Computed values

Task: estimate the rVV10 result for a neutral missing Se atom (site 2 of 5) in monoclinic Hf₄SnSe₁₀ [C2/m, No. 12] (simulation box of 30 atoms).
Answer: density of states within about 0.4 eV of the Fermi level 0.157 states/eV per atom

Q: What does hybrid DFT (HSE06) give for monoclinic Ca₂Pd₂Ga [C2/c, No. 15]?
A: The theoretical band gap is 0.0 eV.

Q: What does DFT-PBEsol give for orthorhombic Fe₂Co₅Ge [Pbam, No. 55]?
A: The volume is 11 Å³ per atom.

Q: What does SevenNet-0 (machine-learned potential) give for an As-for-O substitution (site 1 of 2) in paramelaconite (Cu₄O₃) (1 in every 12 substituted)?
A: The substitution energy is 3.2 eV.

Q: What does DFT-PBEsol give for monoclinic PdNi₂Se₂ [C2/m, No. 12]?
A: The density of states within about 0.4 eV of the Fermi level is 0.749 states/eV per atom.

Task: estimate the DFT-PBEsol result for orthorhombic Zr₂CoNiGe₂ [Pmc2₁, No. 26].
Answer: volume 15 Å³ per atom

Q: What does MACE-MPA-0 (machine-learned potential) give for an In-for-Mg substitution (4-fold site) in rhombohedral RbMg₄Sb₃ [R-3m, No. 166] (1 in every 16 substituted)?
A: The substitution energy is 0.9 eV.

Q: What does DFT (LDA) give for the (110) facet of cubic CrRuIrGa [F-43m, No. 216] (film thickness 10.5 Å) (remark: not the ground state)?
A: The magnetic moment is 0.4 μB per atom.

Task: estimate the SevenNet-0 (machine-learned potential) result for InGa2AlP2As2 [Fmm2].
Answer: volume 23 Å³ per atom

Q: What does DFT (r2SCAN) give for an Au-for-Mg substitution (next to 4 Ag and 4 Mg) in cubic Mg₂LaAg [F-43m, No. 216] (1 in every 16 substituted)?
A: The density of states within about 0.4 eV of the Fermi level is 0.570 states/eV per atom.

Task: estimate the DFT-PBEsol result for tetragonal VMn₂Zn [P4/mmm, No. 123] (remark: doubtful).
Answer: density of states within about 0.2 eV of the Fermi level 0.462 states/eV per atom, mean Fermi velocity 2.244 10⁵ m/s, spin polarisation near the Fermi level -49.82 %, shear modulus (Hill average) 94.10 GPa, Young's modulus (Hill average) 238.8 GPa and elastic constant C11 289.7 GPa

Q: What does WC give for triclinic Li₆Nb₂PO₆ [P1, No. 1] (middle pair) (remark: doubtful: it includes the strain energy of another functional's geometry)?
A: The interaction energy of the pair (negative for attraction) is -0.363 eV.

Q: What does DFT-PBEsol give for monoclinic MgPbS₂ [C2/m, No. 12]?
A: The transverse speed of sound in a polycrystal is 2.492 km/s and the elastic Debye temperature is 296.6 K.

Task: estimate the TASK result for the (11-20) facet of rhombohedral InAl₃BAs₅ [R3m, No. 160] (film thickness 7.9 Å).
Answer: theoretical smallest direct gap 1.774 eV

Task: estimate the DFT-PBEsol result for a Cd-for-Al substitution (5-fold site) in orthorhombic Ba₂MgAl₃Ge₄ [C222, No. 21] (1 in every 9 substituted).
Answer: density of states within about 0.4 eV of the Fermi level 0.296 states/eV per atom

Q: What does hybrid DFT (HSE06) give for the (100) facet of tetragonal ordered CsCl₀.₇₅Br₀.₂₅ [I4/mmm, No. 139] (film thickness 3.5 Å)?
A: The surface energy is 0.1 J/m².

Task: estimate the rev-vdW-DF2 result for Zr4N4BrClI2 [Fmm2].
Answer: volume 23 Å³ per atom

Q: What does HSE12 give for the (11-20) facet of rhombohedral Mg₂Cd₂S₃Te [R3m, No. 160] (film thickness 10.5 Å)?
A: The theoretical band gap is 2.7 eV.

Task: estimate the hybrid DFT (HSE06) result for the (10-10) facet of trigonal dimolybdenum carbide [P-31m, No. 162] (film thickness 4.5 Å) (remark: doubtful: it includes the strain energy of another functional's geometry).
Answer: surface energy 3.4 J/m²

Task: estimate the hybrid DFT (HSE06) result for the (010) facet of monoclinic Hf₅Zr₂N₂ [C2/m, No. 12] (film thickness 6.6 Å).
Answer: theoretical band gap 0.0 eV

Task: estimate the RS-DDH result for I substituting for S (site 1 of 3) in wurtzite-stannite Cu2ZnGeS4 [Pmn21] (1 in 16).
Answer: theoretical widest gap near the Fermi level 0.591 eV, theoretical gap between filled and empty levels 0.514 eV, net spin moment of the cell 1 μB and largest spin moment on one atom 0.178 μB
Experimentally, undoped Cu2ZnGeS4 (wurtz-stannite, Pmn21) has a band gap of 2.25 eV (direct).

Task: estimate the DFT (r2SCAN) result for orthorhombic Sc₇Rh₂Se₂ [Imm2, No. 44].
Answer: lattice constant a 3.658 Å, lattice constant b 14.12 Å, lattice constant c 8.631 Å, density 5.056 g/cm³, mean distance to the nearest neighbour 2.703 Å and shortest distance between two atoms 2.599 Å

Task: estimate the v2-sregTM result for the (11-20) surface of MgScPd4Sn2 [R-3m] (11.4 Å film).
Answer: density of states within about 0.2 eV of the Fermi level 0.473 states/eV per atom

Task: estimate the DFT-PBEsol result for a Co-for-Cu substitution in rhombohedral Mg₃Y₂Cu [R-3m, No. 166] (1 in every 4 substituted).
Answer: density of states within about 0.4 eV of the Fermi level 0.969 states/eV per atom

Q: What does BEEF-vdW give for tetragonal La₂YNi [P4mm, No. 99]?
A: The density of states within about 0.4 eV of the Fermi level is 1.384 states/eV per atom.

Q: What does DFT (r2SCAN) give for the (11-20) facet of trigonal Nb₃CrAl₂C₂ [P3m1, No. 156] (film thickness 4.6 Å)?
A: The work function is 3.8 eV.

Task: estimate the DFT-PBEsol result for a neutral missing Sn atom in hexagonal La₅Sn₃Br [P6₃/mcm, No. 193] (36-atom supercell, referenced to the pure elements).
Answer: formation energy 3.0 eV

Q: What does MS0 give for the (100) surface of Ta2RuPt [I4/mmm] (6.1 Å film)?
A: The density of states within about 0.2 eV of the Fermi level is 1.018 states/eV per atom.

Q: What does DFT (r2SCAN) give for the (0001) facet of rhombohedral Ca₂Mg₄Zn [R-3m, No. 166] (film thickness 7.4 Å) (remark: doubtful)?
A: The density of states within about 0.2 eV of the Fermi level is 0.545 states/eV per atom.

Q: What does DFT (r2SCAN) give for orthorhombic Lu₁₂AsPS₈ [Amm2, No. 38]?
A: The volume is 20 Å³ per atom.

Q: What does r2SCAN+D3(BJ) give for the (110) facet of tetragonal Hf₄CuZn₃ [P4/mmm, No. 123] (film thickness 4.6 Å) (remark: doubtful)?
A: The density of states within about 0.2 eV of the Fermi level is 0.846 states/eV per atom.

Q: What does DFT (r2SCAN) give for hexagonal BaAuGe [P-6m2, No. 187]?
A: The formation energy is -0.7 eV per atom.